Computed values

When trigonal MnNbCl6 (P-31m) (cell parameters taken from MnNbBr6) is calculated with LDA, the largest single-site spin moment (m_max) is 4.037 μ_B.
When monoclinic Cr2Cl5 (C2/c) is calculated with PBE, the largest single-site spin moment (m_max) is 3.268 μ_B.